DFT results

* Au₂FeCoF₁₂ (No. 2): HSE06 largest spin moment on one atom 4.302 μB